Calculated properties

PBEsol predicts that the point defect B_i^0 in BaSrCa2Pt intermetallic in P4/mmm (30-atom cell, chemical potentials of the pure elements) has a formation energy of 1.59 eV.
r²SCAN+rVV10 predicts that a neutral O vacancy (site 1 of 2) in SrCaCr2O8 in I-4m2 (36-atom cell, from the pure elements) has a formation energy of 3.73 eV.
PBEsol gives a neutral Ge vacancy (next to 5 Ge, 3 Nb and 2 Ta) in TaNbGe4 in C2/m (48-atom cell, from the pure elements) a formation energy of 2.96 eV.
SG4 gives the point defect In_Sb^0 (site 2 of 4) in ordered InAs0.2Sb0.8 in Cm (30-atom cell, chemical potentials of the pure elements) (remark: doubtful: it includes the strain energy of another functional's geometry) a formation energy of 1.37 eV.